When the (10-10) surface of 4H-ZnS [P63mc] (ending in half a plane of Zn2S2 over ZnS, from the bulk band edges) is calculated with r²SCAN, the ionization potential is 6.42 eV. Measurements on ZnS (phase not stated) find an ionisation energy of 7.6 eV.
We ran HSE06 on the (010) surface of C4H14MnN8O6 [P-1] (ending in O (out of HO) over H (out of HO) and H, from the bulk band edges) and found that its ionization potential is 6.79 eV.
When trigonal Ba3 O9 Sr1 Ta2(01-11) [P-3m1, No. 164] (top layer Ba, then O, from the bulk band edges) is calculated with r²SCAN, the ionization potential is 4.12 eV.
We ran r2SCAN+U on triclinic O7 V2 Y2(01-1) [P-1, No. 2] (top layer O, then 2 V, from the bulk band edges) and found that its ionization potential is 5.43 eV.
When monoclinic Li2SeO4·H2O(10-1) [P2_1, No. 4] (top layer H, then H, a half-occupied layer of O and LiO, from the bulk band edges) is calculated with HSE06, the ionization potential is 8.04 eV.
We ran HSE06 on the (100) surface of BaLa2NiO5 [Immm] (ending in BaLa2NiO5 over BaLa2NiO5, from the bulk band edges) and found that its ionization potential is 4.32 eV.
We ran HSE06 on antiperovskite Ca3PbO(100) [Pm-3m, No. 221] (top layer a half-occupied layer of Ca2O, then CaPb, from the bulk band edges) (remark: The ionisation energy lies outside the usual range, so it may be wrong) and found that its ionization potential is 1.69 eV.
We ran r²SCAN on the (110) surface of CuAlSeS [Cc] (ending in Se over Al, from the bulk band edges) and found that its ionization potential is 5.57 eV.
We ran r²SCAN on the (100) surface of Cu2InAlSeS3 [P1] (ending in Cu over S and Cu, from the bulk band edges) and found that its ionization potential is 5.28 eV.
We ran r²SCAN on the (001) surface of orthorhombic BaSiO3 (barium metasilicate) [P2_12_12_1, No. 19] (top layer O, then Ba, from the bulk band edges) and found that its ionization potential is 5.52 eV.
We ran r²SCAN on monoclinic Cs1 O12 P4 Tb1(001) [P2_1, No. 4] (top layer O (out of 3 O), then P, 2 O (out of 3 O) and CsO, from the bulk band edges) (remark: 4f levels left out) and found that its ionization potential is 8.45 eV.
We ran HSE06 on the (40-1) surface of In2Se5 [C2/m] (ending in Se over Se and In, from the bulk band edges) and found that its ionization potential is 6.11 eV.
We ran HSE06 on orthorhombic As1 O5 P1(011) [P2_12_12_1, No. 19] (top layer O, then O, P and 2 O, from the bulk band edges) and found that its ionization potential is 9.77 eV.
We ran r²SCAN on the (01-12) surface of MgB9N [R-3m] (ending in 4 B over 2 B, from the bulk band edges) and found that its ionization potential is 6.37 eV.
When γ-trigermanium tetranitride(111) [Fd-3m, No. 227] (top layer a half-occupied layer of Ge, then Ge and 4 N, from the bulk band edges) is calculated with r²SCAN, the ionization potential is 6.10 eV.
We ran HSE06 on the (110) surface of HgZnTe2 [I-42d] (ending in Te over HgZn, from the bulk band edges) and found that its ionization potential is 5.43 eV.
When the (010) surface of Sr2Zn2As3 [C2/m] (ending in Sr2Zn2As3 over Sr2Zn2As3, from the bulk band edges) is calculated with HSE06, the ionization potential is 3.44 eV.
When pyrite-type SiN2(201) (top layer N, then N and 2 Si, from the bulk band edges) is calculated with HSE06, the ionization potential is 7.39 eV.
When monoclinic N3 Sr2 V1(010) [C2/c, No. 15] (top layer 2 Sr, then 2 N, from the bulk band edges) is calculated with HSE06, the ionization potential is 2.71 eV.
When chalcopyrite silver indium ditelluride(110) (top layer AgInTe2, then AgInTe2, from the bulk band edges) is calculated with HSE06, the ionization potential is 5.44 eV.
We ran HSE06 on rock salt silver monochloride(311) [Fm-3m, No. 225] (top layer a half-occupied layer of Ag, then Cl, from the bulk band edges) and found that its ionization potential is 7.09 eV. Experimentally, AgCl (Fm-3m) has an ionisation energy of 7.55 eV (UPS).
When rhombohedral Al1 In1 O6 Zn3(11-20) [R3m, No. 160] (top layer Al1 In1 O6 Zn3, then Al1 In1 O6 Zn3, from the bulk band edges) is calculated with r²SCAN, the ionization potential is 6.04 eV.
When orthorhombic Ge1 Na1 O4 Y1(101) [Pnma, No. 62] (top layer a half-occupied layer of Na, then 3 O, from the bulk band edges) is calculated with HSE06, the ionization potential is 6.29 eV.
We ran HSE06 on orthorhombic Ba2 O3 Sr1(101) [Immm, No. 71] (top layer BaO, then SrO, from the bulk band edges) and found that its ionization potential is 3.77 eV.
We ran r2SCAN+rVV10 on monoclinic Ge2 S4 Si1(010) [P2_1/c, No. 14] (top layer S, then 2 S, from the bulk band edges) and found that its ionization potential is 6.16 eV.
When zinc orthosilicate-III(011) [Pnma, No. 62] (top layer O, then Zn, O and ZnO, from the bulk band edges) is calculated with r²SCAN, the ionization potential is 7.51 eV.
We ran HSE06 on tetragonal Cr1 F6 Ta1(112) [I4/mmm, No. 139] (top layer a half-occupied layer of F, then F, from the bulk band edges) and found that its ionization potential is 4.70 eV.
We ran r²SCAN on hexagonal Ca6 Fe1 N5(10-12) [P6_3/mcm, No. 193] (top layer Ca, then N, Ca, N, Ca and Fe, from the bulk band edges) and found that its ionization potential is 1.93 eV.
When the (20-1) surface of C4H5LiO2 [C2/c] (ending in H (out of H3CO) over HC, H, C, H2CO (out of H3CO) and LiC, from the bulk band edges) is calculated with r2SCAN+rVV10, the ionization potential is 6.36 eV.
When the (100) surface of kilchoanite (tricalcium disilicate) (top layer a half-occupied layer of Ca, then O, from the bulk band edges) is calculated with r²SCAN, the ionization potential is 6.66 eV.
We ran HSE06 on monoclinic MgSeO3·2H2O(011) [P2_1/c, No. 14] (top layer OH (out of O2H), then 2 H, O (out of O2H) and O, from the bulk band edges) and found that its ionization potential is 7.19 eV.
When the (100) surface of C6H8Ag2N4O6S [P-1] (ending in H over O (out of HO), H (out of HO) and O, from the bulk band edges) is calculated with HSE06, the ionization potential is 6.43 eV.